With DFT-PBEsol, we obtain for Sr-site Eu in Cu4PtSr in P-6m2 (1 in 6) an a-axis length of 5.174 Å, a lattice parameter c of 4.091 Å, an average distance from the dopant site to its 18 nearest neighbors of 3.175 Å and a relative change in volume per atom of -0.439 %.
Calculations on ordered In1.5Ga4.5Al6GeAs11 in Cm (far pair) with DFT-r2SCAN yield an a-axis length of 7.019 Å, a b of 12.16 Å, a lattice parameter c of 26.60 Å and a shortest Ge–Ge distance of 6.918 Å.